Simulation summary

| Crystal | Symmetry | System | Method | Remark | Magnetization M [μB per atom] |
|---|---|---|---|---|---|
| Al5CoPd3Pt | Pmm2 | - | PBEsol | - | 0.0 |
| Ru2Co2Ni3 | Cmmm | - | BEEF-vdW | - | 0.7 |
| KUF6 | R-3 | - | HISS | - | 0.1 |
| Ni7Mg | Fm-3m | - | PBEsol+SOC | - | 0.4 |
| ZrTaCoSi2 | I-4m2 | - | r2SCAN | - | 0.4 |
| U2Co3Si | P63/mmc | - | PBEsol+SOC | - | 0.0 |
| VFe5 | Cmmm | - | N12 | doubtful | 1.5 |
| LaCoGe | P4/nmm | ferromagnetic | HISS | - | 0.6 |
| 1T-vanadium ditelluride | P-3m1 | (0001)-plane biaxial strain: +3%, cell clamped out of plane | rev-vdW-DF2 | - | 0.4 |
| CsUZrTe5 | Pmma | shear strain of +2.25% between the [001] and [010] directions | TM | doubtful | 0.2 |
| Co3InSn2 | P4mm | - | SCAN+rVV10 | - | 0.8 |
| VPd3 | Pm-3m | - | BEEF-vdW | - | 0.3 |